Simulation summary

## trigonal scandium sulfide (Sc2S) (space group No. 164), +3.6% uniaxial strain along [1-100], other dimensions held
DFT (PBEsol) results
lowest optical phonon at the zone centre (negative if imaginary): 166.7 cm⁻¹

## hexagonal La-Pt-Al compound LaPt3Al2 (space group No. 191), +6.75% shear strain between [0001] and [11-20]
r2SCAN meta-GGA results
remark: without LO-TO splitting
highest zone-center phonon frequency: 387 cm-1

## orthorhombic tungsten aluminum oxide (WAlO4) (space group No. 65)
HSE06 hybrid DFT results
remark: doubtful: it includes the strain energy of another functional's geometry
energy relative to the C2/m structure: 57.79 meV/atom

## monoclinic Pd-Au-Sn compound Pd4AuSn (space group No. 12)
HSE06 hybrid DFT results
remark: without LO-TO splitting
highest zone-center phonon frequency: 198 cm-1

## RuPb2 (space group I4/mcm)
DFT-LDA results
volume: 21.2 Å³/atom

## tetragonal Rh-Ru-Al compound RhRu2Al3 (space group No. 123)
r2SCAN meta-GGA results
density of states within about 0.2 eV of the Fermi level: 0.571 states/eV per atom
Drude plasma energy (mean over directions): 6.479 eV
Drude plasma energy (in the basal plane): 6.778 eV
Drude plasma energy (along c): 5.836 eV
resistivity times mean free path, ρλ (mean over directions): 8.147 10⁻¹⁶ Ω m²
resistivity times mean free path, ρλ (in the basal plane): 7.361 10⁻¹⁶ Ω m²

## rhombohedral Mn-Co-Sn compound MnCo2Sn4 (space group No. 166)
MACE-MPA-0 (machine-learned potential) results
remark: without LO-TO splitting
highest zone-center phonon frequency: 189 cm-1

## monoclinic Mg2Hg4TeSe5 (space group No. 8)
DFT (PBEsol) results
remark: doubtful: the gap is so narrow that the bands may be crossed or inverted
calculated band gap: 0.02 eV

## orthorhombic zirconium tantalum boride (ZrTa3B4) (space group No. 25)
GAM results
remark: doubtful: it includes the strain energy of another functional's geometry
formation energy: -0.96 eV/atom

## tetragonal Al4GaNAs4 (space group No. 82)
DFT (PBEsol) results
lowest optical phonon at the zone centre (negative if imaginary): 105.2 cm⁻¹

## ScTiPd2 (space group P4/mmm)
DFT-LDA results
density of states within about 0.2 eV of the Fermi level: 1.217 states/eV per atom
mean Fermi velocity: 3.139 10⁵ m/s

## trigonal magnesium zinc oxide (MgZnO2) (space group No. 156), +2% biaxial strain in the (0001) plane
DFT (PBEsol) results
volume: 12.0 Å³/atom

## orthorhombic Ti-Au compound Ti5Au (space group No. 65)
DFT (PBEsol) results
volume: 16.5 Å³/atom

## Mg3WN3 (space group Cmcm)
HSE06 hybrid DFT results
density of states within about 0.4 eV of the Fermi level: 0.050 states/eV per atom

## trigonal tin cadmium sulfide (SnCdS2) (space group No. 156), on the lattice of SnHgS2
DFT-LDA results
remark: doubtful: it relaxed to a cell whose proportions differ from the given one's by over 8%; without LO-TO splitting
highest zone-center phonon frequency: 326 cm-1

## cubic Hf-Zr-Mn compound HfZrMn4 (space group No. 216)
r2SCAN meta-GGA results
remark: doubtful
volume: 14.5 Å³/atom

## monoclinic Rb2LaBiTe3S (space group No. 6)
HSE06 hybrid DFT results
calculated band gap: 2.33 eV

## tetragonal Hg2Zn2SeTe3 (space group No. 115)
MACE-MPA-0 (machine-learned potential) results
elastic constant C44: 23.34 GPa
Poisson's ratio (Hill average): 0.324
longitudinal speed of sound in a polycrystal: 3.118 km/s
transverse speed of sound in a polycrystal: 1.591 km/s
elastic Debye temperature: 167.9 K

## orthorhombic scandium copper tin sulfide (ScCuSnS3) (space group No. 36)
r²SCAN+rVV10 results
mean electron effective mass: 0.75 m_e

## hexagonal Zr-Zn compound Zr5Zn (space group No. 189)
r2SCAN meta-GGA results
formation energy: -0.02 eV/atom

## FeGa2O4 (space group P-3m1)
r²SCAN+rVV10 results
bulk modulus: 116 GPa

## monoclinic Zn2AlGaP2O2 (space group No. 7)
r2SCAN meta-GGA results
mean distance from Ga to its nearest neighbour: 1.940 Å
mean distance from Al to its nearest neighbour: 1.802 Å

## TaRh2Ga (space group I4/mmm)
DFT (PBEsol) results
phonon-limited resistivity at 300 K: 30.8 μΩ cm

## rhombohedral magnesium indium hafnium oxide (MgIn2HfO6) (space group No. 146)
DFT (PBEsol) results
formation energy: -2.38 eV/atom

## Ga2Se2Te (space group I41md), +1% uniaxial strain along [001]
r2SCAN meta-GGA results
lowest optical phonon at the zone centre (negative if imaginary): 44.60 cm⁻¹
mean electronic relative permittivity: 6.204
long-wavelength refractive index (mean over directions): 2.491
birefringence (extraordinary less ordinary index): -0.089

## rhombohedral GaAlB2N4 (space group No. 160), at 5 GPa
optB86b-vdW results
calculated band gap: 2.70 eV

## monoclinic potassium tin hafnium selenide (K2SnHfSe4) (space group No. 10)
mBJ results
calculated band gap: 0.53 eV

## rhombohedral SbGaSSe2 (space group No. 160)
PET-OMat-S+D3(BJ) (machine-learned potential) results
elastic constant C44: 8.25 GPa
Poisson's ratio (Hill average): 0.310

## C54 TiSi2, +2.4% uniaxial strain along [100], other dimensions held
HSE06 hybrid DFT results
remark: without LO-TO splitting
highest zone-center phonon frequency: 437 cm-1

## cubic francium molybdenum silver bromide (Fr2MoAgBr6) (space group No. 225)
r²SCANh results
largest spin moment on one atom: 2.447 μB

## tetragonal Sr-Ag-Au compound SrAg2Au2 (space group No. 139)
PET-MAD-S 1.6 (machine-learned potential) results
formation energy: -0.40 eV/atom

## bismuthinite (Bi2S3) (space group Pnma), -2.4% uniaxial strain along [001]
DFT-LDA results
energy relative to the unstrained cell: 2.707 meV/atom
uniaxial stress, positive in tension: -1.504 GPa